{"formula": "A15 V3Pt", "sg": "Pm-3n, #223", "case": "+0.75% strain applied along the [110] axis", "xc": "HSE06", "remark": "without LO-TO splitting", "highest-frequency Γ mode without LO–TO splitting [1/cm]": 280}